| compound | space group | case | method | remark | surface energy per unit area [J/m²] |
|---|---|---|---|---|---|
| (10-10)-oriented Ti$_{4}$GeC$_{3}$ MAX phase surface | - | - | DFT-r2SCAN | - | 2.04 |
| (10-1)-oriented Bi$_{8}$CuIn$_{3}$Nb$_{4}$O$_{28}$ surface | P1, no. 1 | - | DFT-r2SCAN | may be polar | 0.85 |
| BiMg$_{2}$O$_{2}$(AsO$_{4}$) | Cmcm, no. 63 | (201) face | DFT-r2SCAN | - | 0.90 |
| (104)-oriented Ti$_{3}$Al$_{5}$ surface | P4/mmm, no. 123 | - | DFT-r2SCAN | - | 1.46 |